Formula	Space group	Case	Functional	Remark	Result
TiVO4	P21/m, No. 11	(100)-plane biaxial strain: -3%	GGA-PBE	doubtful: the gap is so narrow that the bands may be inverted	average electron effective mass 1.26 m₀
W3MoS8	Imm2, No. 44	under uniaxial strain of -4.5% in the [100] direction	PBE+D3(BJ)	-	maximum first-shell bond length around tungsten 2.419 Å; mean strain normal to the load axis 0.719 %
Mn4Te3Se	R-3m, No. 166	under uniaxial strain of -0.75% in the [0001] direction	GGA-PBE	-	total magnetic moment per atom 0.00 Bohr magnetons per atom
CaYGaO4	I4mm, No. 107	-	MACE-MPA-0+D3(BJ) (machine-learned potential)	-	E_f -2.96 eV per atom
SnW2MoS8	P3m1	-	r²SCAN+D3(BJ)	-	atomic volume 19.0 Å^3/atom
Sr2GeTiO6	P-3m1, No. 164	-	GGA-PBEsol	without LO-TO splitting	top zone-centre optical mode 674 cm-1
InGaSeTe	P-6m2, No. 187	-	PBE+D3(BJ)	-	calculated band gap 0.28 eV
Li2Sb2O3Te3	R3, No. 146	under uniaxial strain of -3% in the [0001] direction	GGA-PBEsol	-	calculated band gap 0.00 eV